Calculated properties

With HSE06 hybrid DFT, we obtain for Ag1 Au1 Ba1 Se2 (Cmme, No. 67) a calculated smallest direct gap of 1.572 eV.